HSE06 hybrid DFT run on tetragonal PdNi₄Ir₄ [I4/mmm] finished: calculated band gap = 0.00 eV
HSEsol run on Mg2SeTe [P4/mmm], (110) surface, 17.1 Å film (remark: doubtful: it includes the strain energy of another functional's geometry) finished: surface energy = 0.25 J/m²
r2SCAN meta-GGA run on monoclinic Ti₂HfSiO₈ [P2], neutral vacancy on the Ti sublattice (site 1 of 2), 24-site supercell finished: net spin moment of the cell = 4 μB, largest spin moment on one atom = 0.726 μB
HSE06 hybrid DFT run on Al3B3P4As2 [Cm], Ga substituting for B (next to 1 As and 3 P), 1 in 6 finished: lattice constant a = 19.04 Å, lattice constant b = 3.628 Å, lattice constant c = 6.331 Å, mean distance from the doped site to its 4 nearest neighbours = 2.377 Å, change in volume per atom = 4.086 %
DFT-LDA run on RuAgCu2, (11-20) film, about 8 Å thick finished: calculated band gap = 0.00 eV
PET-OMat-S (machine-learned potential) run on orthorhombic Ag₄La₃Mg₄ [Immm] finished: formation energy = -0.26 eV per atom
HSE06 hybrid DFT run on Sc5SiSe4 [I4/m], (100) surface, 8.6 Å film (remark: doubtful: it includes the strain energy of another functional's geometry) finished: surface energy = 0.92 J/m²
HSE06+D3(BJ) run on trigonal VCl₃ [P3̄1m], neutral vacancy on the vanadium sublattice, 24-atom supercell, V-rich conditions (remark: doubtful: it includes the strain energy of another functional's geometry) finished: formation energy = 7.39 eV
r2SCAN meta-GGA run on CaAuAs, (11-20) film, about 11 Å thick (on the ordered crystal's own axes) finished: work function = 3.83 eV
MS2 run on tetragonal Al₄Ba [I4/mmm], K at the Ba position, 20% K doping finished: density of states within about 0.4 eV of the Fermi level = 0.239 states/eV per atom
r2SCAN+SOC run on rhombohedral Nb₅Ta₂ (0001) surface [R3̄m], 13.3-Å-thick slab finished: surface energy = 2.89 J/m²
GAM run on scheelite-type VYO₄, Ni at the vanadium position, 25% Ni doping (remark: doubtful: the cells may be in different spin or electronic states, so their differences needn't come from the stated change) finished: calculated widest gap near the Fermi level = 0.826 eV, calculated gap between filled and empty levels = 0.340 eV; vs measured: undoped VYO4 (I41/amd): band gap = 3.5 eV (host of activated phosphor)
DFT (PBEsol) run on orthorhombic Ru₃TiSc₂Si₃ (010) surface [Amm2], 5.8-Å-thick slab finished: work function = 3.89 eV
HSE06 hybrid DFT run on monoclinic AcHO₂ (100) surface [P2₁/m], 17.3-Å-thick slab finished: surface energy = 0.47 J/m²
DFT (PBEsol) run on monoclinic BiIrSb [P2₁/c] finished: bulk modulus = 117 GPa
DFT (PBEsol) run on Ti5Ga3 [I4/mcm], (101) surface, 8.9 Å film finished: calculated band gap = 0.00 eV
r2SCAN meta-GGA run on tetragonal AgPdSrGe₂ [I4̄m2], Ga at the Ge position, substitution level 1/10 finished: density of states within about 0.4 eV of the Fermi level = 0.440 states/eV per atom
HSEsol run on tetragonal RuRb₂Cl₅Br (100) surface [I4mm], 3.5-Å-thick slab finished: electron affinity = 5.17 eV
DFT (PBEsol) run on cubic Co₃CdO₄ [Pm3̄m] (remark: not the ground state) finished: bulk modulus = 183 GPa
PBEsol+DMFT run on LaNi4Cu [P-6m2], neutral La vacancy, 36-atom cell finished: largest lasting moment of a d shell in the paramagnet = 0.339 μB, largest instantaneous moment of a d shell = 1.026 μB
HSEsol run on Zr2Ti2GeSi [P4mm], neutral Ar interstitial, 24-atom cell finished: density of states within about 0.4 eV of the Fermi level = 0.532 states/eV per atom
AM05 run on CoSn2 [I4/mcm] finished: density of states within about 0.4 eV of the Fermi level = 0.556 states/eV per atom
DFT (PBEsol) run on SbSeO, S substituting for Sb in a sheet, 1 in 10 (remark: doubtful) finished: electron affinity = 4.44 eV
r2SCAN+SOC run on rhombohedral Hf₆NO [R3̄], neutral vacancy on the N sublattice, 32-atom supercell, elemental reference states (remark: doubtful: it includes the strain energy of another functional's geometry) finished: formation energy = 3.98 eV